gaseous FeCp(CO)2, name: dicarbonyl(cyclopentadienyl)iron | binary-encounter-Bethe (BEB) theory on Hartree-Fock orbitals with an ωB97M-V threshold (remark: not checked against measurements) | electron-impact TICS at 8 eV: 0.0877 Å² | electron-impact TICS at 10 eV: 0.506 Å² | electron-impact TICS at 12 eV: 1.30 Å² | electron-impact TICS at 15 eV: 2.45 Å²
1L AlTe (GaSe type) on polar 1L In₂S₃ (α-In₂Se₃ type), 1×1 on 1×1 cells, the polar layer strained to fit, the polar layer's dipole away from GaSe-type AlTe, which lies on its sixfold side | rev-vdW-DF2 (remark: not checked against measurements; rough, as the gap is nearly or fully closed; sensitive to the choice of valence shells) | interlayer adhesion energy: 19.91 meV Å⁻² | interlayer gap Δz between the interfacial atomic planes: 2.930 Å
Mo₃Si (space group Pm-3n), vacancy-mediated migration of Mn, on Mo's site, paired with a vacancy of Mo | r2SCAN meta-GGA | Bader charge of Mn in the lowest-energy configuration: 0.55 e | magnetic moment of Mn in the lowest-energy state: 3.38 μB | relaxation volume in the lowest-energy state: -6.7 Å³ | minimum Mn-Si distance in the ground state: 2.59 Å | minimum Mn-Mo distance in the ground state: 2.64 Å
zinc-blende GaP, Rh_Ga defect, net spin 3 μB at charge -1 and 2 μB at charge -2 | r2SCAN meta-GGA (remark: such energies were too low in their lab check) | vertical photoluminescence energy for electron capture at charge -1: 0.16 eV | Franck-Condon photoionization energy for electron release from charge -2: 0.51 eV | vertical emission energy for radiative capture of a hole by the defect in charge state -2: 1.33 eV | vertical valence-band-to-defect transition energy, initial charge -1: 1.68 eV
layered hexagonal (held flat) GaN with Sr on 4.17% of the cation sites and Ge on 4.17% of the cation sites, stress-free, one quasi-random Ga44Sr2Ge2N48 cell | HSE06 on r²SCAN+rVV10 geometries (remark: not checked against measurements) | relative energy (wurtzite phase = 0): 482.6 meV per formula unit
Cu (space group Fm-3m), (111) cleavage with Ag replacing Cu atoms at the fracture plane, 2.01 Ag per nm² or 1 per 9 primitive cells of the plane, neutral cell, cut between atomic planes 2.06 Å apart, with Ag on the relaxed surface after cleaving | r2SCAN meta-GGA | work function (of the face with Ag): 4.82 eV
α-cristobalite SiO2(101) with 4.9 single silanols per nm², band of the Si-O stretch of OH bonded to Si (the higher in wavenumber of 2 such; one mode per cell) at the reacting site before the step Al-O-H* + Hf(NMe2)4 → Al-O-Hf(NMe2)3* + HNMe2 (earlier: AlMe3 monomer binds at O-H and loses Me as CH4, then H2O replaces the grafted group's Me with OH, releasing CH4 (twice)), 1.6 nm² cell | r²SCAN+rVV10 (remark: such values missed their lab check in r2SCAN+rVV10) | ω_harm: 973 1/cm | harmonic wavenumber after deuteration (H → D): 972 1/cm
wurtzite AlN (space group P6₃mc), Sc_Al-Mg_Al pair, charge 0, spin 1/2, about Cs symmetry, nucleus: Mg with 4 N at 1.99 to 2.21 Å, part of the defect, 2.21 Å from the atom with the most spin | HSE06 hybrid DFT | e²qQ/h for ²⁵Mg: 21.1 MHz | EFG asymmetry parameter η: 0.06 | net spin within the atom's Voronoi cell: 0.021 electrons | s contribution to the site's PAW-sphere spin magnetisation: -0.004 electrons | site-projected net spin of p character (PAW sphere): 0.006 electrons | integrated d spin density inside the atomic PAW sphere: 0.005 electrons
Si–Si cleavage through NH₃-assisted water attack on SiH(SiH₃)(OH)-SiH₃ (a molecular model of silicon) in aqueous solution, 3 further explicit waters, etchant at 1 mol/L, associative path | PBE0-D3(BJ)/SMD//B3LYP-D4 (remark: this method missed its lab check) | ΔG of the reactant complex vs. separated reactants (25 °C): 9.3 kJ mol⁻¹ | ΔG‡(TS1) vs. separated reactants (Si–O formation + H transfer, 25 °C): 44.5 kJ mol⁻¹ | ΔG of the first intermediate (adduct) vs. separated reactants at 25 °C: 40.5 kJ mol⁻¹ | ΔG(separated reactants → TS2) for Si–Si bond cleavage at 25 °C: 53.1 kJ mol⁻¹ | Gibbs energy of the 2nd intermediate with respect to the infinitely separated reactants at 25 °C (bond ruptured, new group attached to the centre): 34.5 kJ mol⁻¹ | relative Gibbs energy of the third transition state (hydrogen transfer, 25 °C, separated reactants = 0): 35.6 kJ mol⁻¹
the reaction Al(EtCp)(CH3)2* → Al(EtCp)(CH3)* + CH3* on Al-terminated NiAl(100) | r²SCAN+rVV10//rev-vdW-DF2 (remark: the same calculation in rev-vdW-DF2 missed its lab check) | transition-state energy referenced to the vapor-phase reactant: -2.46 eV
single Sr atom on freestanding 1T-HfSe₂ monolayer with two Se vacancies at nearest sites on opposite faces | HSE06+rVV10 on r²SCAN+rVV10 geometries (remark: the same calculation in r2SCAN+rVV10 missed its lab check; the empty opening is metastable) | depth of the deepest binding site below the free-atom energy (positive if bound): 3.09 eV | E_TS − E_free atom for penetration through the sheet: -1.44 eV | energy change from an adatom on the pristine sheet to the most stable site: 0.08 eV | transition-state energy for passing through the sheet, relative to an adatom on the pristine sheet: 1.73 eV
c-Si, Coᵢ-Sn_Si pair, charge +1, spin 1, about C2v symmetry, nucleus: Sn with 4 Si at 2.52 to 2.57 Å and 1 Co at 2.85 Å, part of the defect, 2.85 Å from the atom with the most spin | PBEsol on HSE06 geometries | net spin within the atom's Voronoi cell: 0.005 electrons
Hf₀.₅Zr₀.₅O₂:(Sc,H) in the polar Pca2₁ phase, 3.12% cation-site Sc and 1.56% anion-site H, stress-free, one quasi-random Zr16Hf15ScO63H cell | r2SCAN meta-GGA | mean static k value at fixed strain: 23.5 | clamped static relative permittivity along a (long axis): 20.4 | ε_22^S (static): 25.2 | ε_c at fixed strain (static, polar axis): 24.8
hydroxylated anatase TiO2(001), with 4.7 terminal OH per nm², surface Ti atom (bonded to 5 O, and to O of the adsorbate; 1.6 Å below the adsorbate-free surface's top heavy atom; one of 2 alike) beside intact adsorbed Si(nPr)(OMe)3, coverage 0.78 per nm² | r²SCAN on r²SCAN+rVV10 geometries (remark: the real surface's full reconstruction is left out; less sure, as electrons probably drifted into a level that the hole pulls down) | atoms-in-molecules (AIM) charge on Ti with the core vacancy present and its charge counted: 2.12 e
hydroxylated α-Al2O3(0001), with 15.3 bridging OH per nm², Br atom (in AlBr2; bonded to Al; accepting an H bond from O; one of 2 alike) of the adsorbed product of the step O-H* + AlBr3 → O-AlBr2* + HBr, coverage 0.73 per nm² | r²SCAN+rVV10 (remark: the product may have lower forms) | bromine–aluminum bond length: 2.49 Å | hydrogen-bond distance to the H of the donor O–H group: 2.25 Å | height h above the top non-H atom of the adsorbate-free slab: 2.7 Å
NiSi (space group Pnma), As-As pair (As on Si's site), MnP type structure, 96-site supercell | r2SCAN meta-GGA (remark: not checked against measurements) | binding energy of the lowest-energy configuration found (positive = attractive): 0.027 eV
RhH(PF₃)₄* → RhH(PF₃)₃* + PF₃* on Rh(111) precovered with 7.6 H atoms/nm², 1.57 nm² cell | harmonic transition-state theory on RPBE//rev-vdW-DF2 (remark: may be too fast, as any rise to the separated fragments isn't counted; the reactant is unbound in this method, so this means little) | log10(k_f/s⁻¹) at 200 °C: 12.4 | log10(k_f/s⁻¹) at 300 °C: 12.4 | log10(k_f/s⁻¹) at 400 °C: 12.4
wurtzite BeO, V_Be-B_Be pair, in its lowest form at each charge | r2SCAN meta-GGA (remark: not checked against measurements) | relaxation volume ΔV_rel of the 0 charge state: -0.7 Å³ | slope of the defect formation energy versus biaxial strain in the (001) plane (tensile positive) for charge state 0: -12 meV/% | dE_f/dε for uniaxial stress ∥ [100] (ε > 0 in tension, q = 0, min. over orientations): -9 meV/% | dE_f/dε for uniaxial stress ∥ [100] (ε > 0 in tension, q = 0, max. over orientations): -2 meV/%
TiC (space group Fm-3m), Clᵢ defect, most stable site, Cl takes a site of C and pushes that atom out, Cl next to 6 Ti and 4 C, host C displaced off the lattice sites | r2SCAN meta-GGA | Bader charge on Cl: -0.87 e | V_Bader(Cl): 15.3 Å³
Ge dangling bond back-bonded to three Ge atoms near the GeO₂/Ge(110) interface, 0.9 Å into the Ge from interface 1, total charge 0, reaction: Ge• + H2 → Ge-H + H | HSE06 hybrid DFT (remark: one path at one site in one model; the released atom ends up bonded, not free; may include a change elsewhere in the stack; not checked against measurements) | IS energy referenced to the separated reactants, neutral dangling bond and gas-phase H₂: 0.10 eV | TS energy referenced to the separated reactants, neutral dangling bond and gas-phase H₂: 1.04 eV | E_FS relative to neutral DB + H₂(g): 0.24 eV
rutile GeO2 (space group P42/mnm), W on Ge's site | DD-RSH-CAM | d_NN(W–O) at q = +2: 1.88 Å | W off-site displacement, q = +2: 0.00 Å | d_NN(W–O) at q = +1: 1.93 Å | W off-site displacement, q = +1: 0.00 Å
alpha-Ga₂O₃, P_O defect, charge +5, P relaxed off the site, like an interstitial beside a vacancy, no free-carrier scattering, 1e20 defects/cm³, averaged over directions | HSE06 (partly with r²SCAN force constants) + T-matrix and Boltzmann transport (remark: the same calculation in r2SCAN missed its lab check on dopants that give free carriers; the defect's scattering is probably a little low) | 200 K lattice thermal conductivity: 12.7 W m-1 K-1 | 400 K lattice thermal conductivity: 7.43 W m-1 K-1 | 600 K lattice thermal conductivity: 5.46 W m-1 K-1
additional vanadium atom in the amorphous Si₃N₄ matrix, charge +1, Fermi level at mid-gap, mean over cells' lowest sites | PBEsol on r²SCAN geometries (remark: not checked against measurements; a learned potential made the glass; the guest binds to a flaw of the glass in some cells; this method may prefer other sites) | E_sol vs. bulk V: 1.28 eV | solution energy referenced to the isolated V atom: -4.70 eV
a-InGaZnO (In:Ga:Zn = 3:1:2), O atom (of a hydroxyl; neighbours Zn at 2.07 Å (which has 4 O), Zn at 2.07 Å (4 O), In at 2.26 Å (6 O); H at 0.967 Å; 0.97 Å from the defect) at an O vacancy holding two H (charge +2; as one H on metal and a hydroxyl; the missing O was bonded to 4 In; nearest metals In at 2.1 Å, In at 2.3 Å, In at 2.3 Å, In at 2.6 Å and Ga at 3.5 Å) | HSE06 on r²SCAN geometries (remark: such values missed their lab check; a learned potential made the glass) | ¹⁷O quadrupole coupling C_Q (eQV_zz/h): -6.46 MHz | EFG asymmetry parameter η: 0.47